Within r²SCAN, AuNb₃ (Pm3̄n) (-0.75% strain applied along the [001] axis) is found to have a near-Fermi-level density of states (DOS, window half-width ≈ 0.2 eV) of 1.424 states/eV per atom, an energy difference ΔE with respect to the unstrained lattice of 0.982 meV atom⁻¹ and a σ_uniaxial (tensile > 0) of -2.280 GPa.
CuIr7 (Fm-3m) (-3% biaxial strain in the (001) plane) was studied in GGA-PBEsol (remark: doubtful: the average over energy may be far from the value at the Fermi level itself, and can even change the other way), where its near-Fermi-level density of states (DOS, window half-width ≈ 0.2 eV) equals 1.204 states/eV per atom.